Simulation summary

Q: What does DFT-HSE06 give for trigonal indium tellurate (space group #150)?
A: The calculated E$_g$ (direct) is 3.09 eV and the calculated E$_{gap}$ with SO coupling is 3.09 eV.